First-principles data

Compound & Case & Functional & Remark & Formation energy at the electrode's Fermi level (against N2 molecules and O2 molecules) [eV] \\
\hline
N_O in the TiN(001)–m-HfO$_{2}$(010)–TiN(001) capacitor stack & 7.0 Å from the electrode's outer plane at interface 1, in the monoclinic HfO2, at a site bonded to 3 Hf, 9.4×10¹³ per cm² & HSE06 & one site in one model; includes a wider rearrangement of the stack; not checked against measurements & 2.16 \\